InGaZnO4 quenched into the amorphous state at 3 K ps⁻¹, O atom (neighbours Ga at 1.85 Å (which has 4 O), Ga at 1.90 Å (3 O), In at 2.16 Å (5 O); 2.93 Å from the defect) at an O vacancy (charge 0; the missing O was bonded to 1 In, 1 Ga and 1 Zn; nearest metals Ga at 1.6 Å, Zn at 1.6 Å, In at 1.9 Å, Ga at 3.5 Å and Ga at 3.6 Å), broadening = 1 eV, energy calibrated to expt. ZnO peak by LAK with a full core hole on r²SCAN geometries (remark: such values missed their lab check; a learned potential made the glass) -> onset of the O K-edge absorption (where the cross-section reaches 0.25 Mb) 531.99 eV, centroid of the O K-edge absorption (over 528 to 548 eV) 538.90 eV, peak energy of the O K-edge absorption (1st of 3 peaks) 533.6 eV, peak energy of the O K-edge absorption (2nd of 3 peaks) 538.9 eV, peak energy of the O K-edge absorption (3rd of 3 peaks) 542.9 eV